According to HSE, ZnPtMg2 (space group P4/mmm, tetragonal) has a minimum optical phonon frequency ω_min at the Γ point (imaginary modes negative) of 76.43 1/cm.

According to HSE, MgCdSe2 (space group Cm) (remark: doubtful: it includes the strain energy of another functional's geometry) has a mixing enthalpy with respect to P63mc CdSe and P63mc MgSe of 2.459 meV atom⁻¹.

According to MACE-MPA-0 (machine-learned potential), TaZrSi (space group P-62m, hexagonal) has a G_VRH of 103.8 GPa, a VRH-averaged elastic modulus E of 261.0 GPa, an elastic stiffness constant C11 of 313.3 GPa, an elastic stiffness constant C12 of 123.7 GPa, an elastic stiffness constant C13 of 117.8 GPa and an elastic stiffness constant C33 of 271.8 GPa.

At the r²SCAN level, SnTa2 (space group P63/mmc, hexagonal) shows a minimum optical phonon frequency ω_min at the Γ point (imaginary modes negative) of -71.95 1/cm.

At the BLYP level, Al3NiLa (space group I4mm, tetragonal) shows a N(E) within ~0.2 eV of EF of 0.580 states/eV per atom.

At the TM level, VAgCu2Te4 (space group P-42m, tetragonal) shows a calculated Eg of 0.53 eV.

According to GGA-PBEsol, AlIn3N3As (space group P3m1, trigonal) has a minimum optical phonon frequency ω_min at the Γ point (imaginary modes negative) of 49.67 1/cm.

According to r²SCAN, VCa2AsO7 (space group Cm, monoclinic) (uniaxial strain ε = +0.5% along [100]) has a unit-cell edge length a of 7.195 Å, a b lattice parameter of 9.269 Å, a c-axis length of 4.916 Å, a crystal density of 3.293 g/cm^3, an average nearest-neighbor distance ⟨dNN⟩ of 1.803 Å and a d_min(V–first shell) of 1.687 Å.

At the PBEsol+SOC level, cobalt monosilicide (space group Pnma, orthorhombic) shows a N(E) within ~0.4 eV of EF of 0.541 states/eV per atom.

At the HSE12s level, HgSrSi (space group P63/mmc, hexagonal) shows a G_VRH of 35.62 GPa, a VRH-averaged elastic modulus E of 86.20 GPa, an elastic stiffness constant C11 of 126.5 GPa, an elastic stiffness constant C12 of 28.59 GPa, an elastic stiffness constant C13 of 26.13 GPa and an elastic stiffness constant C33 of 59.44 GPa.

According to HSE, KSeO4 (space group P-1) has an average volume per atom of 18.3 Å3/atom.

According to r²SCAN, CdAgCl3 (space group C2/m, monoclinic) has a ΔHf of -1.06 eV atom⁻¹.

At the r²SCAN level, Zn2MgSeTe2 (space group Imm2, orthorhombic) shows an average volume per atom of 28.0 Å3/atom.

According to GGA-PBEsol, AlIn5P6 (space group P-4m2, tetragonal) (remark: doubtful) has a static dielectric constant κ of 13.4.

According to r²SCAN, Zn3Cd3S2Se4 (space group Cm, monoclinic) has an average volume per atom of 24.6 Å3/atom.

At the TM level, Zn3HgCa2O6 (space group P3m1, trigonal) (remark: doubtful: the gap is so narrow that the bands may be crossed or inverted) shows a calculated smallest valence-to-conduction band gap at the same k-point of 0.066 eV.

According to GGA-PBEsol, VBi2SbO8 (space group I-4, tetragonal) has a ΔHf of -1.66 eV atom⁻¹.

At the r2SCAN+D3(BJ) level, Zr2NbS3Te3 (space group Cm, monoclinic) shows a crystal density of 5.436 g/cm^3, an average nearest-neighbor distance ⟨dNN⟩ of 2.628 Å, a unit-cell edge length a of 19.21 Å, a b lattice parameter of 3.689 Å, a c-axis length of 6.537 Å and a β (conventional cell) of 95.78 deg.

According to SevenNet-l3i5 (machine-learned potential), Ba8SbAs3 (space group Amm2, orthorhombic) has a frequency of the highest optical mode at Γ in the computed cell of 117.5 1/cm and a mixing enthalpy with respect to I4/mmm Ba2As and I4/mmm Ba2Sb of 5.661 meV atom⁻¹.

At the SCAN+rVV10 level, AuAg2MnS4 (space group I-42m, tetragonal) (biaxially strained by +1% in the (001) plane) shows a net magnetization of 0.26 μB/atom.

At the PET-OMat-S (machine-learned potential) level, Ca4PBr5 (space group C2/m, monoclinic) shows a G_VRH of 13.46 GPa, a VRH-averaged elastic modulus E of 33.25 GPa, a polycrystalline Poisson's ratio ν (Hill average) of 0.235, a speed of sound (longitudinal, polycrystalline) of 3.538 km s⁻¹, an aggregate shear-wave velocity VS of 2.082 km s⁻¹ and a ΘD (elastic) of 217.3 K.

At the PET-OMat-S (machine-learned potential) level, YCu2ScO4 (space group P-3m1, trigonal) (remark: without LO-TO splitting) shows an ω_max(Γ) of 712 1/cm.

According to optB86b-vdW, A15 PdTi3 has a calculated Eg of 0.00 eV.

According to r2SCAN+rVV10, W3ZrS7Se (space group P3m1, trigonal) (remark: without LO-TO splitting) has an ω_max(Γ) of 403 1/cm.